| formula | system | functional | remark | result |
|---|---|---|---|---|
| P2 adsorbed on Ru(10-15) | - | rev-vdW-DF2 | some starts fell apart, so it may be short-lived | net Bader charge on the adsorbate -0.29 e; work function change on adsorption (one adsorbate per 1.35 nm²) 0.05 eV; highest harmonic wavenumber of the adsorbate 332 cm-1 |
| acetylacetone (enol) adsorbed on bare α-quartz SiO2(0001), closed by siloxane bridges | associative (non-dissociative) adsorption at 0.70 nm⁻² | r2SCAN+rVV10 | - | net Bader charge on the adsorbate 0.01 e; vacuum level shift on adsorption -0.17 eV |